Calculated properties

Formula  Case  Functional  Minimum Pt–O distance between central atom and ligand [Å]  Center-to-ligand d_max(Pt–O) [Å]  Minimum bond angle θ(O–Pt–O) [°]  Widest O–Pt–O angle [°]
gaseous PtO(OH)2⁺  doublet, cation of: dihydroxooxoplatinum  ωB97X-D3(BJ)  1.694  1.811  119  121